Si7C [Amm2], -3% biaxial strain in the (010) plane / HSE06 / density of states within about 0.2 eV of the Fermi level 0.072 states/eV per atom
wakefieldite (yttrium vanadate), uniaxial ε_[001] = +1.5%, ε_⊥ = 0 / GGA-PBEsol / computed band gap 2.84 eV; vs observed: unstrained YVO4 (I41/amd): band gap = 3.7 eV (host lattice of activated phosphor)
GaAl2N2P [Cm], -1.2% biaxial strain in the (100) plane / B3LYP / computed smallest direct gap 1.460 eV
Ag2ZnPbTe4 (silver zinc lead telluride) [I-42m, tetragonal], at 1 GPa / MACE-MPA-0 (machine-learned potential) (remark: without LO-TO splitting) / top optical phonon 176 cm-1
intermetallic Ti4Ru3Cu [Pmmm, orthorhombic] / PET-OMat-S (machine-learned potential) (remark: without LO-TO splitting) / top optical phonon 287 cm-1
BaSrMg2Ge2 [P4mm] / PET-OMat-S (machine-learned potential) / highest zone-centre vibration of the computed cell 255.8 cm⁻¹
KCdF2Br [P4/mmm, tetragonal] / r²SCAN / volume 21.8 Å³/atom
intermetallic WCu2 [P6/mmm, hexagonal] / r²SCAN / density of states within about 0.2 eV of the Fermi level 0.866 states/eV per atom / mean Fermi velocity 2.852 10⁵ m/s / Drude plasma energy (mean over directions) 4.583 eV / Drude plasma energy (in the basal plane) 3.673 eV / Drude plasma energy (along c) 6.003 eV / resistivity times mean free path, ρλ (mean over directions) 10.49 10⁻¹⁶ Ω m²